- SiO₂ on (001) silicon (model 2), Si atom (bonded to 1 H at 1.48 Å, 1 O at 1.62 Å and 2 Si at 2.30 to 2.31 Å; bonded to the added H; 2.3 Å into the Si from the interface) at a regular Si-Si bond with added H (charge 0; spin moment 1 μB; 1.8 Å into the Si from the interface) in a stack: HSE06 ΔSCF (remark: atoms' shifts narrowly missed their lab check; one small model of the interface; the mean of any spin-split line; atoms move off their sites; the passivant doesn't stay bonded at the defect; the named bond stays whole, and another breaks; the frozen core made Si's shifts 12% too large in test molecules) ΔEB(Si 2p) relative to the same atom in the defect-free system -0.41 eV
- the reaction Mo(NH)(OH)* → Mo(OH)* + NH* on Mo/N-terminated β-Mo2N(001): rev-vdW-DF2 Mo-N separation at the saddle point for the dissociating bond 2.79 Å, rigid-slab imaginary frequency at the first-order saddle point, given as a positive number 303 cm-1, net adsorbate charge at the transition state from Bader analysis -0.67 e, zero-point vibrational energy correction to the forward reaction barrier -0.07 eV
- the aqueous cleavage of the Si-O bond of Si(OSiH3)(OH)F-OSiH3 (a cluster model of SiO2) by HF with H3O⁺, 3 further explicit waters, etchant at 1 mol/L, its parts already together, associative path: ωB97M-V/SMD//B3LYP-D4 (remark: this method missed its lab check) relative Gibbs energy of the post-reaction complex (25 °C, separated reactants as zero) 23.6 kJ mol⁻¹
- In-Ga-O in the amorphous phase, cation composition In:Ga = 1:1: r²SCAN (remark: a learned potential made the glass) share of linked metal-oxygen polyhedra that share a corner 78 %, share of linked metal-oxygen polyhedra that share an edge 21 %, share of linked metal-oxygen polyhedra that share a face 1 %